DFT results

the ligand-exchange reaction WOCl4 + SiH3N(CH3)2 → WO(N(CH3)2)Cl3 + SiH3Cl in the gas phase was studied in PBE0-D3(BJ)//ωB97X-D3(BJ) (remark: not checked against measurements), where its enthalpic barrier at 298 K from infinitely separated reactants along the singlet reaction path equals 14.5 kJ/mol.